crystal	system	functional	remark	molecular adsorption energy (negative if bound) [eV]
0.50 ML O/W(110) in the (2×1) phase (3-fold hollow sites)	MoCl5 adsorbed on a full inhibitor layer of aniline (bound by aniline → C6H6N* + ½ H2; 3.5 per nm²), less one molecule per cell,, simulation cell cross-section 1.70 nm²	optB88-vdW//r2SCAN+rVV10	not checked against measurements	-2.19
amorphous SiO2 with 4.1 OH per nm²	bis(ethylcyclopentadienyl)ruthenium adsorbed on a full inhibitor layer of octylphosphonic acid (bound by OctPO3H2 + OH* → PC8H18O3* + H2O; 4.1 per nm²), 1.45 nm² cell	optB88-vdW//r2SCAN+rVV10	not checked against measurements; one patch of a glass that a learned potential made; the slab has a lower form	-0.84
bare Cu(111) slab	dicarbonyl(cyclopentadienyl)(ethyl)ruthenium adsorbed on a full inhibitor layer of butanethiol (bound by BuSH → C4H9S* + ½ H2; 6.1 per nm²), simulation cell cross-section 1.48 nm²	optB88-vdW//r2SCAN+rVV10	not checked against measurements	-0.54
amorphous Si3N4 film surface with NH2 and NH site densities of 4.3 and 4.3 nm⁻², respectively	bis(cyclopentadienyl)nickel adsorbed, simulation cell cross-section 1.16 nm²	HSE06-D3(BJ)//r2SCAN+rVV10	not checked against measurements; one patch of a glass that a learned potential made; the slab has a lower form	-0.77
bare Ru(0001) slab	tetrakis(dimethylamido)hafnium adsorbed on a full inhibitor layer of (dimethylamino)dimethyl(octyl)silane (bound by SiMe2(nOct)(NMe2) → SiC12H28N* + ½ H2; 1.9 per nm²), less one molecule per cell,, simulation cell cross-section 1.57 nm²	r2SCAN+rVV10	not checked against measurements; a better pose may have been missed; the reference layer relaxed to a lower form	-1.23
Cu2O(100) with 5.6 bridging OH per nm² (a model of copper's native oxide), carrying the product of Mo(C6H6)2 → C12H11Mo* + H* (by C-H scission)	H2 adsorbed, simulation cell cross-section 1.43 nm²	HSE06-D3(BJ)//r2SCAN+rVV10	not checked against measurements; the precursor's own reaction is doubtful	-0.13
disordered RuO2 layer on Ru(0001), with 3.8 OH per nm² (a model of ruthenium's native oxide), carrying the product of WF6 → WF5* + F* (with further changes of bonds)	H2 adsorbed, simulation cell cross-section 1.57 nm²	optB88-vdW//r2SCAN+rVV10	not checked against measurements; its electronic state is in doubt; one patch of a glass that a learned potential made; the precursor's own reaction is doubtful	-0.10
bare Ir(111) slab	HfCl4 adsorbed on a full inhibitor layer of aniline (bound by aniline → aniline*; 1.3 per nm²), simulation cell cross-section 1.59 nm²	rev-vdW-DF2//r2SCAN+rVV10	not checked against measurements	-2.45
bare TiN(100) slab	TiI4 adsorbed on a full inhibitor layer of aniline (bound by aniline → C6H6N* + ½ H2; 4.5 per nm²), simulation cell cross-section 1.78 nm²	rev-vdW-DF2//r2SCAN+rVV10	not checked against measurements	-0.45
a-HfO2 slab with 6.7 surface OH per nm²	(dimethylamino)dimethyl(3,3,3-trifluoropropyl)silane adsorbed, simulation cell cross-section 1.19 nm²	optB88-vdW//r2SCAN+rVV10	not checked against measurements; one patch of a glass that a learned potential made	-1.43
amorphous MoO3 with 4.1 OH per nm² (a model of molybdenum's native oxide)	tricarbonyl(trimethylenemethane)ruthenium adsorbed on a full inhibitor layer of ethanol (bound by EtOH + OH* → C2H5O* + H2O; 3.4 per nm²), less one molecule per cell,, 1.46 nm² cell	optB88-vdW//r2SCAN+rVV10	not checked against measurements; one patch of a glass that a learned potential made	-0.91
OH-terminated a-WO3 (4.1 OH/nm²) as a model for tungsten native oxide	MoO2Cl2 adsorbed on a full inhibitor layer of 3-hexyne (bound by hexyne + H* → C6H11*; 2.7 per nm²), simulation cell cross-section 1.46 nm²	optB88-vdW//r2SCAN+rVV10	not checked against measurements; one patch of a glass that a learned potential made	-0.66
amorphous Al2O3 with 7.2 OH per nm²	H2 adsorbed on a full inhibitor layer of (dimethylamino)dimethyl(octyl)silane (bound by SiMe2(nOct)(NMe2) + H* → SiC10H23* + C2H7N; 2.7 per nm²), 1.11 nm² cell	optB88-vdW//r2SCAN+rVV10	r2SCAN+rVV10 missed its lab check on layers' densities and losses; includes a surface proton's move; one patch of a glass that a learned potential made; the slab has a lower form	-0.17
bare C54 TiSi2(001) surface	MoCl5 adsorbed on a full inhibitor layer of bis(dimethylamino)dimethylsilane (bound by SiMe2(NMe2)2 → SiC4H12N* + C2H6N*; 1.3 per nm²), simulation cell cross-section 1.57 nm²	r2SCAN+rVV10	not checked against measurements; includes a rearrangement of the surface; the inhibitors move aside, over an unknown barrier; the slab has a lower form	-5.96
Si(110) slab with one H adsorbed on each Si atom of the top layer	Ge2H6 adsorbed, simulation cell cross-section 1.25 nm²	optB88-vdW//r2SCAN+rVV10	not checked against measurements	-0.35
bare Mo(110)	Mo(CO)6 adsorbed on a full inhibitor layer of octylphosphonic acid (bound by OctPO3H2 → PC8H18O3* + ½ H2; 5.9 per nm²), 1.54 nm² cell	r2SCAN+rVV10	not checked against measurements	-0.38
hydroxylated h-La2O3(0001) with 10.0 OH nm⁻²	bis(ethylcyclopentadienyl)ruthenium adsorbed, simulation cell cross-section 1.20 nm²	HSE06-D3(BJ)//r2SCAN+rVV10	not checked against measurements; the slab has a lower form; the surface has many forms, and lower ones may exist	-1.25
bare cubic TaN(100), distorted	tetrakis(dimethylamido)hafnium adsorbed on a full inhibitor layer of ethanol (bound by EtOH → C2H5O* + ½ H2; 7.8 per nm²), 1.54 nm² cell	rev-vdW-DF2//r2SCAN+rVV10	not checked against measurements; its electronic state is in doubt; the ideal slab's distortion is peculiar to this cell	-0.50